Calculated properties

an O vacancy in amorphous In-Ga-Zn oxide (In:Ga:Zn = 3:2:1) by HSE06 (relaxed in HSE06) + transition-state theory with r²SCAN prefactors (remark: a learned potential made the glass; not checked against measurements) => sample-to-sample σ of the diffusion activation energy E<sub>a</sub>(D), charge +2, temperature range 100–400 °C 0.23 eV
oxygen vacancy in amorphous In–Zn–O (In:Zn = 1:3) by HSE06 + transition-state theory with r²SCAN prefactors (remark: a learned potential made the glass; not checked against measurements) => sample-to-sample σ of the diffusion activation energy E<sub>a</sub>(D), charge +2, temperature range 100–400 °C 0.20 eV